Computed values

Within r2SCAN+U, CsPuIrO6 (C2/m) is found to have a formation enthalpy of -1.90 eV/atom.
Within r2SCAN+rVV10, LiPbAcS3 (P21/m) is found to have a formation enthalpy of -1.61 eV/atom.
Within r2SCAN+U, K2GeVF6 (P-1) is found to have a formation enthalpy of -2.74 eV/atom.
Within r2SCAN+U, BaCaCo2Fe2O7 (P1) is found to have a formation enthalpy of -2.04 eV/atom.
Ba2AgP (R3m) was studied in r2SCAN+rVV10, where its formation enthalpy equals -0.75 eV/atom.
DyNi10Si2 (P4/nmm) was studied in r2SCAN meta-GGA, where its formation enthalpy equals -0.42 eV/atom.
K5AuO2Te (P4/mmm) was studied in r2SCAN+rVV10, where its formation enthalpy equals -1.21 eV/atom.
BaAgZn2 (R-3m) was studied in r2SCAN meta-GGA, where its formation enthalpy equals -0.21 eV/atom.
HfPd2Cu (Pmmn) was studied in r2SCAN meta-GGA, where its formation enthalpy equals -0.63 eV/atom.
Within r2SCAN+rVV10, Cs6Au3H2Br (C2/m) is found to have a formation enthalpy of -0.52 eV/atom.
Within r2SCAN+rVV10, Cs2Cu2ZrTe4 (C222) is found to have a formation enthalpy of -0.91 eV/atom.
CoCu14Ga (Amm2) was studied in r2SCAN meta-GGA, where its formation enthalpy equals 0.01 eV/atom.
Within r2SCAN meta-GGA, NbMnGaC (P-3m1) is found to have a formation enthalpy of -0.35 eV/atom.
Within r2SCAN meta-GGA, Zr3NbIn2 (Cmmm) is found to have a formation enthalpy of -0.29 eV/atom.
Within r2SCAN meta-GGA, CsAlBP2O8(OH) (P21/c) is found to have a formation enthalpy of -2.55 eV/atom.
Within r2SCAN+rVV10, Mg5SnCl12 (C2/m) is found to have a formation enthalpy of -2.03 eV/atom.